Relaxed structures from a DFT study of the aqueous cleavage of the Si-N bond of Si(NH2)2F-NHSiH3 (a cluster model of silicon nitride) by OH⁻; 6 further explicit waters

They can include metastable forms and fragments. Learned potentials proposed many of the starting structures.

The reactants' complex (1 F, 21 H, 3 N, 7 O and 2 Si atoms, charge -1, singlet), relaxed in B3LYP-D4 in a continuum of water:
34
pbc="F F F"
N 0.162 1.289 -1.589
Si 0.097 2.13 -0.1
N 1.614 2.088 0.682
F -0.383 3.624 -0.56
N -1.085 1.631 1.022
Si -2.802 1.848 0.989
O 1.525 -2.336 0.031
O -1.903 -0.731 -1.549
O -0.312 -1.978 -3.513
O 1.953 -1.092 -2.157
O -0.439 -0.609 2.951
O 2.032 -0.571 1.882
O -1.025 -2.178 0.618
H 0.862 0.551 -1.728
H 0.067 1.835 -2.445
H 1.713 2.543 1.59
H 2.451 2.243 0.121
H -0.766 0.989 1.756
H -3.204 2.309 -0.362
H -3.487 0.571 1.308
H -3.268 2.862 1.975
H 1.953 -3.198 0.13
H -1.633 -1.233 -0.739
H -1.286 0.039 -1.563
H 0.553 -1.706 -3.13
H -0.961 -1.607 -2.873
H 1.845 -1.634 -1.284
H 2.87 -1.214 -2.44
H 0.517 -0.622 2.668
H -0.447 -0.884 3.879
H 1.888 -1.276 1.165
H 1.943 0.291 1.418
H -1.001 -1.676 1.458
H -0.045 -2.298 0.387

The products' complex (1 F, 21 H, 3 N, 7 O and 2 Si atoms, charge -1, singlet), relaxed in B3LYP-D4 in a continuum of water:
34
pbc="F F F"
N 1.319 0.657 -1.49
Si 0.504 -0.899 -1.377
N 2.342 -1.723 -1.026
F -0.997 -0.16 -1.904
N -1.098 2.238 1.87
Si -1.805 3.205 0.614
O -0.019 -1.438 0.049
O 1.783 1.745 1.029
O 1.567 -0.854 2.13
O 0.488 -1.944 -2.707
O 0.189 -4.002 0.554
O -1.972 -0.475 1.515
O -3.494 -0.191 -0.761
H 2.279 0.666 -1.834
H 0.796 1.378 -1.985
H 2.237 -2.727 -0.859
H 2.769 -1.334 -0.182
H -0.082 2.11 1.79
H -3.282 3.142 0.746
H -1.412 4.643 0.634
H -1.385 2.637 -0.688
H 1.612 1.373 0.111
H -1.328 2.498 2.83
H 2.593 2.27 0.947
H 3.017 -1.618 -1.789
H 0.975 -1.118 1.369
H -0.309 -1.844 -3.246
H -1.232 -0.844 0.936
H 0.093 -3.02 0.335
H -0.431 -4.45 -0.039
H -3.101 -0.289 0.141
H -1.696 0.459 1.685
H 1.77 0.08 1.917
H -2.689 -0.175 -1.316

An intermediate (1 F, 21 H, 3 N, 7 O and 2 Si atoms, charge -1, singlet), relaxed in B3LYP-D4 in a continuum of water:
34
pbc="F F F"
N -2.253 -0.373 0.124
Si -0.8 0.226 -0.679
N -0.411 1.26 1.064
F -1.294 -0.563 -2.159
N -0.788 1.761 -1.52
Si -1.11 1.993 -3.193
O 0.59 -0.6 -0.509
O -0.234 -1.029 3.315
O 2.047 -0.778 1.674
O 2.59 0.666 -1.628
O 0.455 -3.188 -0.467
O -1.464 -2.654 1.51
O 2.804 1.806 0.952
H -2.999 -0.661 -0.508
H 1.796 0.162 -1.249
H -1.077 2.008 1.274
H 0.522 1.684 1.022
H -0.528 2.602 -1.011
H -2.49 1.62 -3.606
H -0.953 3.449 -3.471
H -0.176 1.275 -4.102
H -2.662 0.191 0.867
H -0.685 -1.697 2.734
H -0.246 -1.407 4.206
H -0.4 0.631 1.874
H 1.382 -0.876 2.387
H 2.221 1.217 -2.334
H -1.804 -1.857 1.004
H 0.528 -2.173 -0.534
H 1.325 -3.485 -0.165
H 2.796 1.573 -0.003
H -0.765 -3.003 0.911
H 1.479 -0.722 0.841
H 2.604 0.94 1.377

An intermediate (1 F, 21 H, 3 N, 7 O and 2 Si atoms, charge -1, singlet), relaxed in B3LYP-D4 in a continuum of water:
34
pbc="F F F"
N -1.446 0.103 -0.642
Si -0.015 0.995 -1.094
N 0.197 1.554 0.813
F -0.216 0.54 -2.746
N -0.011 2.672 -1.564
Si -0.177 3.274 -3.171
O 1.452 0.183 -1.036
O -2.352 -0.195 2.439
O 2.516 -0.666 1.333
O 0.265 -0.635 2.645
O 1.342 -2.439 -1.964
O -0.167 -3.151 2.173
O -0.982 -2.695 -0.44
H -1.118 -1.71 -0.472
H -1.893 0.267 0.259
H 0.21 0.767 1.501
H -0.564 2.175 1.103
H 0.099 3.388 -0.849
H -1.468 2.917 -3.817
H -0.122 4.76 -3.086
H 0.908 2.845 -4.092
H -2.154 0.002 -1.367
H -1.368 -0.386 2.526
H -2.752 -1.054 2.239
H 1.064 2.079 0.958
H 1.667 -0.705 1.892
H 0.469 -0.433 3.569
H 0.033 -2.181 2.416
H 1.852 -0.044 -0.161
H 1.453 -1.487 -1.741
H -0.694 -2.883 0.485
H 0.692 -3.598 2.184
H 2.752 -1.59 1.162
H 0.529 -2.672 -1.458

An intermediate (1 F, 21 H, 3 N, 7 O and 2 Si atoms, charge -1, singlet), relaxed in B3LYP-D4 in a continuum of water:
34
pbc="F F F"
N -1.795 1.404 0.277
Si -0.405 0.476 0.847
N 1.216 0.939 0.309
F -0.231 1.626 2.192
N -0.539 -0.792 2.047
Si -0.402 -0.62 3.749
O 2.115 -0.469 -3.118
O -0.849 3.056 -1.735
O -0.413 0.54 -2.93
O 1.659 -2.31 -1.043
O -2.936 -1.992 -0.711
O -0.614 -0.656 -0.521
O 2.933 -1.045 1.124
H -2.262 1.974 0.98
H -2.497 0.878 -0.243
H 1.561 1.832 0.655
H 1.388 0.883 -0.693
H -0.699 -1.735 1.7
H -1.456 0.225 4.376
H -0.539 -1.982 4.344
H 0.909 -0.085 4.209
H 2.756 0.2 -2.835
H -1.219 2.513 -0.971
H -1.606 3.553 -2.08
H -0.518 1.489 -2.696
H 1.236 -0.009 -3.094
H 1.892 -1.701 -1.782
H 2.177 -1.973 -0.277
H -3.252 -1.819 -1.61
H -2.074 -1.496 -0.647
H 0.119 -1.299 -0.625
H -0.557 0.081 -2.058
H 2.311 -0.281 0.901
H 2.594 -1.404 1.958

An intermediate (1 F, 21 H, 3 N, 7 O and 2 Si atoms, charge -1, singlet), relaxed in B3LYP-D4 in a continuum of water:
34
pbc="F F F"
N -1.707 1.82 0.651
Si -1.421 0.161 0.179
N -2.357 -1.206 0.723
F -2.405 0.332 -1.211
N -0.223 -0.043 1.852
Si 0.957 -1.387 1.739
O 1.99 1.561 -0.752
O -1.585 -3.267 -1.218
O 2.654 -1.737 -2.249
O 1.742 2.197 1.913
O -0.026 -0.155 -0.665
O -0.013 3.592 -0.801
O 0.055 -1.706 -2.643
H -1.578 2.09 1.624
H -2.584 2.214 0.312
H -3.322 -1.237 0.399
H -2.318 -1.516 1.691
H -0.788 -0.099 2.707
H 0.354 -2.545 1.056
H 2.173 -0.91 1.056
H 1.307 -1.781 3.128
H 2.772 1.153 -1.15
H -1.831 -2.642 -0.498
H -0.995 -2.718 -1.812
H 1.659 -1.715 -2.435
H 2.761 -1.215 -1.441
H 1.933 2.022 0.961
H 1.312 3.066 1.918
H -0.059 -0.745 -1.529
H -0.597 2.974 -0.288
H 0.796 3.063 -0.938
H 1.274 0.863 -0.756
H 0.328 0.831 1.946
H -0.258 -1.313 -3.47

An intermediate (1 F, 21 H, 3 N, 7 O and 2 Si atoms, charge -1, singlet), relaxed in B3LYP-D4 in a continuum of water:
34
pbc="F F F"
N -2.23 1.481 0.574
Si -0.894 0.561 1.237
N 0.735 0.979 0.737
F -0.776 1.581 2.621
N -1.117 -0.838 2.24
Si -1.056 -0.888 3.959
O 1.642 -0.406 -2.647
O -1.096 3.117 -1.396
O -0.753 0.581 -2.597
O 1.04 -2.103 -0.766
O 2.312 -1.696 -4.812
O -1.047 -0.595 -0.301
O 2.436 -1.08 1.49
H -2.722 2.071 1.243
H -2.916 0.971 0.02
H 1.094 1.851 1.122
H 0.949 0.942 -0.258
H -1.293 -1.728 1.778
H -2.123 -0.093 4.625
H -1.241 -2.308 4.366
H 0.242 -0.427 4.52
H 2.337 0.206 -2.364
H -1.539 2.597 -0.663
H -1.808 3.629 -1.808
H -0.756 1.527 -2.336
H 0.225 0.283 -2.651
H 1.346 -1.454 -1.496
H 1.611 -1.901 0.007
H 2.718 -2.52 -4.508
H 2.077 -1.191 -3.959
H -0.287 -1.26 -0.397
H -1.037 -0.113 -1.198
H 1.824 -0.305 1.309
H 2.104 -1.472 2.311
